First-principles data

Task: estimate the HSE06 result for tetragonal HfRh2Pd (P4/mmm, tetragonal).
Answer: density of states within about 0.2 eV of the Fermi level 0.625 states/eV per atom, mean Fermi velocity 5.089 10⁵ m/s, shear modulus (Hill average) 115.1 GPa, Young's modulus (Hill average) 295.1 GPa, elastic constant C11 339.0 GPa and elastic constant C12 163.0 GPa

Q: What does PET-OMat-S+D3(BJ) (machine-learned potential) give for YScN2 (Pmmn) (+1.5% biaxial strain in the (001) plane)?
A: The energy relative to the unstrained cell is 7.035 meV/atom and the mean in-plane stress, positive in tension is 5.726 GPa.

Q: What does r²SCAN give for cubic LiYAuTl (F-43m, cubic)?
A: The formation energy is -0.6 eV/atom.

Q: What does HSE06 give for NbCo2B4 (Immm)?
A: The volume is 8 Å³/atom.

Task: estimate the PBEsol result for monoclinic Cs2HgPo2 (C2/m, monoclinic) (+1% uniaxial strain along [001]) (remark: doubtful).
Answer: long-wavelength refractive index (mean over directions) 2.457

Task: estimate the SevenNet-l3i5 (machine-learned potential) result for monoclinic ordered Hf0.5Zr0.5Au2CuZn2 (C2/m, monoclinic) (remark: doubtful: it relaxed to a cell whose proportions differ from the given one's by over 8%).
Answer: formation energy -0.3 eV/atom

Q: What does PBEsol give for trigonal SrAlSnH (P3m1, trigonal)?
A: The shear modulus (Hill average) is 33.85 GPa, the Young's modulus (Hill average) is 80.90 GPa, the elastic constant C11 is 119.7 GPa, the elastic constant C12 is 32.96 GPa and the elastic constant C13 is 20.17 GPa.

Q: What does HISS+SOC give for trigonal ordered Ti0.25Zr0.75S0.25Se1.75 (P3m1, trigonal) (-0.5% biaxial strain in the (0001) plane)?
A: The computed smallest direct gap is 1.031 eV.

Q: What does HSE06 give for rhombohedral ordered Mg0.5Zn0.5S0.5Se0.5 (R3m, rhombohedral) (at 1 GPa)?
A: The computed smallest direct gap is 2.797 eV.

Q: What does r²SCAN give for rhombohedral ordered Mg0.4Cd0.4Hg0.2Te (R3m, rhombohedral) (at 1.5 GPa) (remark: without LO-TO splitting)?
A: The highest zone-center phonon is 283 cm-1.

Task: estimate the LDA result for CaCd2O3 (P-3m1).
Answer: volume 13 Å³/atom

Q: What does DD-r2SCANH give for monoclinic Cu3YAl2O6 (C2/m, monoclinic)?
A: The computed band gap is 3.8 eV.

Task: estimate the PBEsol result for rhombohedral HfNbGe2 (R-3m, rhombohedral).
Answer: resistivity times mean free path, ρλ (mean over directions) 14.67 10⁻¹⁶ Ω m², resistivity times mean free path, ρλ (in the basal plane) 13.70 10⁻¹⁶ Ω m², Poisson's ratio (Hill average) 0.318, longitudinal speed of sound in a polycrystal 4.801 km/s, transverse speed of sound in a polycrystal 2.481 km/s and elastic Debye temperature 313.3 K

Task: estimate the OFR2 result for tetragonal Zr2WRh (P4/mmm, tetragonal).
Answer: formation energy -0.4 eV/atom

Q: What does PBEsol give for tetragonal CaHN (I4mm, tetragonal) (remark: without LO-TO splitting)?
A: The highest zone-center phonon is 3278 cm-1.

Q: What does r²SCAN give for tetragonal Rh2ZnGa (P4/mmm, tetragonal)?
A: The lowest optical phonon at the zone centre (negative if imaginary) is 128.2 cm⁻¹.

Task: estimate the MACE-MPA-0 (machine-learned potential) result for tetragonal HfIr2Cu (P4/mmm, tetragonal).
Answer: elastic constant C44 133.8 GPa, Poisson's ratio (Hill average) 0.298, longitudinal speed of sound in a polycrystal 4.841 km/s, transverse speed of sound in a polycrystal 2.599 km/s and elastic Debye temperature 350.0 K

Q: What does r2SCAN+rVV10 give for trigonal LaAl2Si2 (P-3m1, trigonal) (+2% biaxial strain in the (0001) plane)?
A: The volume is 22 Å³/atom.

Experiment gives unstrained AuSn (B8_1, P63/mmc) a band gap of 0 eV (a metal, no gap).
Task: estimate the HISS result for delta-AuSn (P63/mmc) (+3% uniaxial strain along [1-100]).
Answer: computed band gap 0.0 eV

Task: estimate the LDA (VWN) result for cubic PdAu2In (F-43m, cubic).
Answer: density of states within about 0.2 eV of the Fermi level 0.332 states/eV per atom and mean Fermi velocity 11.39 10⁵ m/s

Task: estimate the rVV10 result for trigonal Pb5SnS5Te (P3m1, trigonal) (-1% biaxial strain in the (11-20) plane) (remark: without LO-TO splitting).
Answer: highest zone-center phonon 232 cm-1

Task: estimate the LDA result for tetragonal ordered In0.2Al0.8P0.6As0.4 (I-4m2, tetragonal).
Answer: computed smallest direct gap 1.113 eV

Task: estimate the HSE06+D3(BJ) result for monoclinic Al2Se5 (C2/m, monoclinic) (-1% uniaxial strain along [010]).
Answer: volume 23 Å³/atom

Task: estimate the SCAN+rVV10 result for tetragonal Zr2PdZn3In2 (P-4m2, tetragonal) (remark: doubtful: it includes the strain energy of another functional's geometry).
Answer: formation energy -0.3 eV/atom